First-principles data

Calculations on InBN2 (space group No. 189) with HSE06@PBE yield a calculated minimum direct band gap of 2.458 eV.